First-principles data

harmonic transition-state theory on RPBE//rev-vdW-DF2 gives the reaction CH3* → CH2* + H* on Al-terminated RuAl(100) precovered with 5.6 CH3 per nm² (1.07 nm² cell) a log10 of the site-normalized backward rate constant in s⁻¹ at unit coverages, 300 °C of 4.9.